Simulation summary

Y3Fe2Co6Ni (C2/m), neutral iron vacancy (V(Fe)), 36-atom supercell, referenced to the pure elements; DFT (PBEsol) (remark: doubtful: it relaxed to a cell whose proportions differ from the given one's by over 8%); E_f: 1.13 eV